| Crystal | Symmetry | System | Theory | Result | experimental value |
|---|---|---|---|---|---|
| GaBO$_{3}$ | C2/c | - | r²SCAN | volumetric mass density 3.91 g/cm3; formation energy with respect to competing phases 98 meV per atom; atomisation energy per atom 5.76 eV/atom | - |
| CuVO3 | P-1 | - | r2SCAN+U | volumetric mass density 4.72 g/cm3; formation energy with respect to competing phases 47 meV per atom | - |
| FePd | C2/m | - | r²SCAN | volumetric mass density 9.80 g/cm3; formation energy with respect to competing phases 69 meV per atom; atomisation energy per atom 4.44 eV/atom; N(E$_{F}$) 0.69 per eV per atom | - |
| BiScO$_{2}$ | R$\bar{3}$m | - | r²SCAN | volumetric mass density 7.44 g/cm3; formation energy with respect to competing phases 137 meV per atom; atomisation energy per atom 5.54 eV/atom; N(E$_{F}$) 0.11 per eV per atom | - |
| Na$_{5}$TaWSe$_{8}$ | P$\bar{4}$ | - | r2SCAN+rVV10 | volumetric mass density 4.53 g/cm3; formation energy with respect to competing phases 49 meV per atom; atomisation energy per atom 3.89 eV/atom | - |
| Rb$_{4}$Ag$_{2}$H$_{3}$I$_{4}$F$_{5}$ | P1 | - | r2SCAN+rVV10 | volumetric mass density 4.40 g/cm3; atomisation energy per atom 3.20 eV/atom | - |
| RbLaSi$_{2}$Te$_{2}$O$_{12}$ | P$\bar{3}$ | - | r2SCAN+rVV10 | volumetric mass density 4.94 g/cm3; formation energy with respect to competing phases 45 meV per atom; atomisation energy per atom 5.25 eV/atom | - |
| Al$_{3}$SbTe$_{3}$ | R3m | - | r2SCAN+rVV10 | volumetric mass density 4.55 g/cm3; formation energy with respect to competing phases 33 meV per atom; atomisation energy per atom 3.49 eV/atom | - |
| Sc$_{3}$RuC$_{4}$ | Immm | - | GGA-PBEsol | volumetric mass density 5.25 g/cm3; formation energy with respect to competing phases -125 meV per atom; N(E$_{F}$) 0.36 per eV per atom | - |
| Ga$_{2}$Al$_{2}$Si$_{11}$C$_{11}$O$_{6}$ | P3m1 | - | r2SCAN+rVV10 | volumetric mass density 3.68 g/cm3; formation energy with respect to competing phases 147 meV per atom; atomisation energy per atom 6.26 eV/atom | - |
| MgPtTe | F-43m | - | r²SCAN | volumetric mass density 8.98 g/cm3; formation energy with respect to competing phases 78 meV per atom; atomisation energy per atom 3.95 eV/atom; N(E$_{F}$) 0.13 per eV per atom | - |
| AgPb$_{2}$Nb$_{3}$O$_{10}$ | Imm2 | - | HSEsol | volumetric mass density 7.36 g/cm3 | - |
| Ca5Ag2Bi | I4/mcm | - | r²SCAN | volumetric mass density 4.26 g/cm3; formation energy with respect to competing phases 25 meV per atom; atomisation energy per atom 2.80 eV/atom; N(E$_{F}$) 0.50 per eV per atom | - |
| Sc$_{3}$ZrGaSi$_{2}$Te | Cmcm | - | r2SCAN+rVV10 | volumetric mass density 4.96 g/cm3; formation energy with respect to competing phases 24 meV per atom; atomisation energy per atom 5.20 eV/atom; N(E$_{F}$) 0.54 per eV per atom | - |
| La2PS | R-3m | - | r²SCAN | volumetric mass density 5.29 g/cm3; atomisation energy per atom 5.71 eV/atom; N(E$_{F}$) 0.335 per eV per atom | - |
| La4Ga2O | I4/mmm | - | r²SCAN | volumetric mass density 6.06 g/cm3; formation energy with respect to competing phases 71 meV per atom; atomisation energy per atom 4.69 eV/atom; N(E$_{F}$) 0.59 per eV per atom | - |
| NbGe$_{2}$ | I4/mmm | no spin | r²SCAN | volumetric mass density 8.10 g/cm3; atomisation energy per atom 4.96 eV/atom; N(E$_{F}$) 0.288 per eV per atom | NbGe2 (CrSi2 type, P6222): density = 8.295 g/cm³ (X-ray density) |
| NiHf(BO$_{3}$)$_{2}$ | Pnn2 | - | r2SCAN+U | volumetric mass density 5.67 g/cm3; formation energy with respect to competing phases 56 meV per atom | - |
| MgZn$_{5}$BeAl$_{10}$GeO$_{24}$ | Cm | - | r²SCAN | volumetric mass density 4.60 g/cm3; formation energy with respect to competing phases 26 meV per atom; atomisation energy per atom 5.69 eV/atom | - |
| NaRhBi | I4/mmm | - | r2SCAN+rVV10 | volumetric mass density 8.31 g/cm3; formation energy with respect to competing phases 86 meV per atom; atomisation energy per atom 3.39 eV/atom; N(E$_{F}$) 0.30 per eV per atom | - |
| Ba3In2O6 | I4/mmm | - | r²SCAN | volumetric mass density 6.41 g/cm3; formation energy with respect to competing phases -16 meV per atom; atomisation energy per atom 4.95 eV/atom | - |
| Zn16Al15Si2As15S16 | R3m | - | r2SCANh | volumetric mass density 3.85 g/cm3 | - |
| K$_{8}$HC$_{15}$O(OH)$_{7}$ | P$\bar{1}$ | - | r2SCAN+rVV10 | volumetric mass density 2.19 g/cm3; atomisation energy per atom 5.08 eV/atom; N(E$_{F}$) 0.004 per eV per atom | - |
| LaTe$_{3}$ | P2$_{1}$/m | - | r2SCAN+D4 | volumetric mass density 5.98 g/cm3; formation energy with respect to competing phases 192 meV per atom; N(E$_{F}$) 0.81 per eV per atom | LaTe3 (orthorhombic (pseudotetragonal), Cmcm): density = 6.88 g/cm³ |